Computed values

Σ3 CSL asymmetric tilt boundary in bcc Mo (GB planes (44-5) and (-2-27), rotation axis [1-10])
functional: r²SCAN + Landauer transport
remark: this method missed its lab check; may not be converged
ASR (area-specific resistance): 0.697 fΩ m²
mean reflection coefficient for electrons arriving from the (44-5) grain: 45.5 %
mean reflection coefficient for electrons arriving from the (-2-27) grain: 46.3 %
Landauer–Büttiker conductance per unit area: 0.6587 ×10¹⁵ S/m²

a-InGaZnO (In:Ga:Zn = 1:1:4), O atom (neighbours Ga at 1.86 Å (which has 4 O), Zn at 2.07 Å (4 O), Zn at 2.09 Å (4 O), In at 2.19 Å (5 O); 2.15 Å from the defect) at an O vacancy (charge 0; the missing O was bonded to 1 In, 1 Ga and 1 Zn; nearest metals In at 1.9 Å, Zn at 2.0 Å, Ga at 2.0 Å, Zn at 3.2 Å and Zn at 3.3 Å), spectrum broadened by 1 eV, photon energies calibrated using the experimental ZnO peak
functional: r²SCAN with a full core hole
remark: not checked against measurements; a learned potential made the glass; it may ionize in a larger cell
O K-edge absorption cross section at the 1st of 3 peaks: 1.09 Mb
σ_abs at O K-edge peak 2 of 3: 0.62 Mb
maximum cross-section of the 3rd of 3 peaks in the O K-edge absorption spectrum: 0.64 Mb